Computed values

URb2GeTe4 [P2/m, No. 10] by r²SCAN+rVV10 -> m_e* 6.40 m₀